{"compound": "thermal atomic layer deposition of rhodium on Rh(111) from dicarbonyl(ethylcyclopentadienyl)rhodium with N₂O as the co-reactant", "system": "doses: 10 Pa for 2 s then 100 Pa for 10 s, with 5 s purges", "method": "a mean-field microkinetic model on r²SCAN+rVV10//rev-vdW-DF2 (worse than guessing on published processes)", "remark": "this model missed its lab check; the model has no sink for the precursor's carbon, so any that stays limits growth; the slab's lower magnetic state isn't used; self-limited growth, with solid C favoured", "net GPC (Rh, 300 °C) [atoms/nm²]": 2.5}